r2SCAN+rVV10//rev-vdW-DF2 predicts that the reaction MoO2Br2* + B* → MoO2Br* + BBr* on Mo(321) precovered with 16.2 B per nm² (1.11 nm² cell) (remark: the same calculation in rev-vdW-DF2 missed its lab check on clean surfaces' barriers; it may split as it lands; the search may have missed a lower arrangement of the layer) has an E_a relative to separately adsorbed reactants of 1.17 eV.
r2SCAN+rVV10//rev-vdW-DF2 predicts that Rh(CH2CHCH2)(CO)2* + H* → Rh(CO)2* + CH3CHCH2* on Rh(100) (remark: the same calculation in rev-vdW-DF2 missed its lab check; the saddle is only one stage's, and another may be higher; DFT didn't follow the whole path) has an E_a relative to separately adsorbed reactants of 0.91 eV.